[rev-vdW-DF2] a-SiO2 (4.1 OH/nm²), band of the O-H stretch of hydrogen-bonded OH bonded to Si (the highest in wavenumber of 3 such; one mode per cell) at the reacting site before the step O-H* + O-SiMe2(NMe2)* → (O)2SiMe2* + HNMe2 (earlier: SiMe2(NMe2)2 binds at O-H and loses NMe2 as HNMe2), A_cell = 1.5 nm² (remark: not checked against measurements; one small patch, and a learned potential made the glass): infrared intensity I_⊥ (per cell, field perpendicular to the surface plane) = 30 km/mol
[PBE0-D3(BJ)] gas-phase reaction Ta(NtBu)(OiPr)3 → Ta(NtBu)(OiPr)2 + OiPr: Ta-O bond distance to the departing ligand in the reactant complex = 1.894 Å, total Wiberg-Mayer bond order to the leaving ligand = 0.94, compliance-based force constant of the bond that breaks = 394 N/m, atoms-in-molecules (AIM) charge on the leaving ligand in the reactant = -0.61 e, D_e to unrelaxed fragments = 504 kJ mol⁻¹
[r2SCAN + Boltzmann transport with a constant relaxation time] geversite (PtSb2), crystal structure from r2SCAN (remark: this method missed its lab check on Hall coefficients for a constant mean free path; its Fermi surface is small, so slight doping could change this greatly; it has a gap, or nearly one, in some functional, so may be no metal; the mean Hall coefficient's sign depends on the scattering that is assumed): 295 K ordinary Hall coeff. (low field, − for electrons, + for holes) = -17.3 ×10⁻¹⁰ m³/C
[DD-PBE0 + transition-state theory with r2SCAN prefactors] V_O in a-In-Ga-O (In:Ga = 1:5), 180-atom model no. 1 (remark: a learned potential made the glass; not checked against measurements): log10 of the defect diffusion coefficient in cm²/s at 100 °C, with the Fermi level at the CBM and trapping at charge 0 = -34.9, log10 of the defect diffusion coefficient in cm²/s at 200 °C, with the Fermi level at the CBM and trapping at charge 0 = -27.7, log10 of the defect diffusion coefficient in cm²/s at 300 °C, with the Fermi level at the CBM and trapping at charge 0 = -23.1, log10 of the defect diffusion coefficient in cm²/s at 400 °C, with the Fermi level at the CBM and trapping at charge 0 = -19.8